Calculated properties

Compound	Space group	Method	Remark	Result	experiment
Dy2Ti2O7	Fd-3m	HSE06	4f levels left out	calculated E_g (direct) 4.50 eV	-
tetragonal Bi2O3	No. 114	r2SCANh	-	calculated E_g (direct) 2.79 eV; ρ_calc 8.95 g/cm^3; ΔE vs. competing phases 8 meV/atom	band gap 2.58 eV (β, tetragonal), density 9.14 g/cm³ (β, tetragonal)